Simulation summary

Formula; Case; Method; Remark; Result
perovskite PbTiO3; (111) film at -2% biaxial strain, space group Cm, pseudocubic axes a ≤ b ≤ c, single domain at 0 K and fixed strain; DFT (LDA); "the same calculation in r2SCAN+rVV10 missed its lab check; functionals give different space groups; the cell is polar, so this may be a frozen ferroelectric's response; one mode may be slightly unstable"; "minimum eigenvalue of the total (electronic + ionic) dielectric tensor 47.9; second-largest principal static dielectric constant 247; largest principal zero-frequency dielectric constant 254"
CH₃C* → CH₃* + C* on Al-terminated Ni₂Al₃(101̄1); -; optB88-vdW//rev-vdW-DF2; not checked against measurements; reaction energy at infinite separation of the adsorbed species -0.12 eV
amorphous In-Zn oxide (In:Zn = 1:3); "O atom (bonded to 1 In and 3 Zn; 2.76 Å from the defect) at interstitial H (charge -1; as H on metal; nearest metals In at 1.8 Å, Zn at 2.5 Å, Zn at 2.6 Å, Zn at 2.7 Å and Zn at 3.2 Å)"; DFT (r2SCAN); "such values missed their lab check; a learned potential made the glass; usually not the lowest form at this charge"; "¹⁷O NMR quadrupolar coupling parameter C_Q 1.50 MHz; EFG asymmetry parameter η 0.50"
gaseous Ti(OMe)4(SMe2); name: (dimethyl sulfide)tetramethoxotitanium; ωB97M-V//ωB97X-D3(BJ); not checked against measurements; "IE_v 8.71 eV; adiabatic ionization energy 7.66 eV; electron affinity (adiabatic) 0.62 eV; vertical photodetachment energy of the anion 1.34 eV"